Fr2AsOF5 [I4mm], (100) surface, 6.4 Å film / SCAN / calculated bandgap 4.16 eV
Pd2Pt3Te [C2/m] / HSE06 hybrid DFT / calculated bandgap 0.00 eV
CoSiGe [F-43m] / HSE06 hybrid DFT / calculated bandgap 0.00 eV
Sr4O3F2 [C2/m] / r2SCAN meta-GGA / calculated bandgap 3.80 eV
VTiO4 [C2/m] / HSE06 hybrid DFT / calculated bandgap 2.70 eV
BiAgSr2(110) slab [Fm-3m], 5.6 Å slab / optB86b-vdW / calculated bandgap 0.00 eV
KP(100) slab [P212121], 6.0 Å slab / HSE06 hybrid DFT / calculated bandgap 1.45 eV
HfZr4Zn [P4/mmm] / r²SCAN+SOC / calculated bandgap 0.00 eV